DFT results

Crystal  Symmetry  Case  Functional  Remark  Result  lab value
wurtzite aluminum phosphide  P6_3mc, hexagonal  (10-10) face, thickness t = 16.8 Å  GGA-PBEsol  -  electron affinity χ 3.88 eV  -
SiSSe  -  sheet  GGA-PBE  -  cell parameter a 3.405 Å; thickness between the outermost atoms 2.759 Å  -
ScAlN2  Pna2_1, orthorhombic  (010) face, thickness t = 6.8 Å  DFT-LDA  -  E_vac − E_VBM 4.70 eV  -
MgCdSSe  Pmm2, orthorhombic  Te_Se, 1 out of 8  r2SCAN meta-GGA  -  calculated largest energy gap near the Fermi level 2.005 eV; calculated energy of the lowest unoccupied state relative to the highest occupied state 2.005 eV  -
wurtzite boron phosphide  -  (11-20) face, thickness t = 4.8 Å  GGA-PBEsol  -  E_vac − E_VBM 5.76 eV  -
zinc sulfide  P4_2/mnm, tetragonal  -  HSE06@PBE  -  calculated electronic band gap 3.45 eV  ZnS (sphalerite, F-43m): band gap 3.7 eV (0 K)
V3Si4As2  C222, orthorhombic  -  GGA-PBEsol  -  V/N 13.2 Å³/atom  -
Hf3C2N  -  film with its surfaces parallel to the (001) planes, about 14 Å thick, with boron in place of the outermost carbon  optB88-vdW  -  workfunction 4.61 eV  -
InGa6As2Sb5  R3m, rhombohedral  Cd_Ga (site 6 of 6), Cd doping level: 16.7%  GGA-PBEsol  -  cell parameter a 4.252 Å; unit-cell parameter c 75.42 Å; average distance from the dopant site to its 4 nearest neighbors 2.775 Å; atomic volume change ΔΩ/Ω_0 1.530 %  -
SnBiSbTe4  R3m, rhombohedral  2D form, 1-layer-thick film  rev-vdW-DF2  -  E_vac − E_VBM 5.21 eV  -
InGa5N6  P3m1, trigonal  O_N (site 1 of 6), 1 out of 18  WC  doubtful: it includes the strain energy of another functional's geometry  ΔE_sub -0.76 eV  -
PtSSe  C2/m, monoclinic  -  PBE+D3(BJ)  -  density of electronic states g(E) within roughly 0.4 eV on either side of the Fermi level 0.194 states/eV per atom  -
InGaSb2  P1, triclinic  neutral V_Sb (next to 2 Ga and 2 In), 36-atom supercell, referenced to the pure elements  GGA-PBEsol  doubtful  defect formation enthalpy ΔH_f 2.28 eV  -
Ge2SnN4  Pm  -  PET-OMAD-S (machine-learned potential)  -  bulk modulus B_0 102 GPa  -
Mo5Ge3  I4/mcm  -  GGA-PBE  -  cell parameter a 9.887 Å; unit-cell parameter c 4.991 Å  a = 9.837, c = 4.973 Å (W5Si3 type)
BiAsSe2Te  R3m, rhombohedral  2D form, 3 monolayers  HSE06@PBE  -  calculated electronic band gap 0.80 eV  -
MoSSe  P-3m1, trigonal  2D form, 3 monolayers  PBE+D3(BJ)  -  mean nearest-neighbour distance 2.446 Å; thickness between the outermost atoms 15.71 Å; mean interlayer d-spacing 6.231 Å  -
Ir3Pt  P63/mmc  (0001) surface, 4.5 Å film  rVV10  -  density of electronic states g(E) within roughly 0.2 eV on either side of the Fermi level 1.316 states/eV per atom  -
Ga2PSb  R3m, rhombohedral  (11-20) face, thickness t = 8.1 Å  DFT-LDA  -  mean nearest-neighbour distance 2.398 Å; film thickness (nucleus to nucleus) 7.150 Å; minimum interatomic distance 2.315 Å  -
L12 PdAu3  -  neutral V_Pd, supercell of 32 atoms  r2SCAN meta-GGA  -  density of electronic states g(E) within roughly 0.4 eV on either side of the Fermi level 0.339 states/eV per atom  -
Ti2GeSi3  C2  (100) surface, 4.2 Å film  RPBE  doubtful: it includes the strain energy of another functional's geometry  surface formation energy 1.40 J/m2  -
titanium nitride  -  film with its surfaces parallel to the (110) planes, approximately 8 Å thick  GGA-PBE  -  cell parameter a 3.005 Å; b-axis lattice constant 4.249 Å; mean nearest-neighbour distance 2.026 Å; thickness between the outermost atoms 5.926 Å  -
ScAlAs2  R-3m  -  PET-OMAD-S (machine-learned potential)  -  ΔH_f -0.75 eV/atom  -
chalcopyrite zinc tin arsenide  -  -  HSE06 hybrid DFT  -  calculated electronic band gap 0.69 eV  band gap 0.73 eV (chalcopyrite, at Γ)
PtGa2  I4/mmm, tetragonal  (001) biaxial strain, ε_∥ = -0.8%  GGA-PBE  -  cell parameter a 4.215 Å; unit-cell parameter c 6.085 Å  -
InLiO  P4/mmm  (110) surface, 8.6 Å film  GGA-PBE  -  density of electronic states g(E) within roughly 0.2 eV on either side of the Fermi level 0.163 states/eV per atom  -
Mg2Pb3SnS6  P3m1  Sb substituting for S (site 2 of 6), 1 in 18  GGA-PBEsol  doubtful: it includes the strain energy of another functional's geometry  ΔE_sub 2.42 eV  -
HfTi3O8  Amm2, orthorhombic  F_O (site 5 of 6), F doping level: 12.5%  HSEsol  -  calculated largest energy gap near the Fermi level 3.108 eV; calculated energy of the lowest unoccupied state relative to the highest occupied state 0.495 eV; total spin moment m_s of the cell 1 Bohr magnetons; largest local spin magnetic moment μ_spin 0.450 Bohr magnetons  -
In3GaPSb3  Amm2, orthorhombic  -  PBEsol0  doubtful: the run may have ended in a false, metastable or unconverged electronic or spin state  calculated electronic band gap 0.32 eV  -
Zn2SnGeN4  Pc, monoclinic  neutral V_N (site 4 of 4), supercell of 32 atoms  GGA-PBE  -  average outward displacement of the defect's nearest neighbors 0.051 Å; largest atomic shift in the host crystal 0.250 Å  -
ZrTi2N3  Immm, orthorhombic  (010) face, thickness t = 4.4 Å  GGA-PBE  -  surface formation energy 1.28 J/m2  -
HfSiC2  R3m, rhombohedral  neutral V_Hf, supercell of 28 atoms  GGA-PBE  -  average outward displacement of the defect's nearest neighbors 0.005 Å; largest atomic shift in the host crystal 0.219 Å  -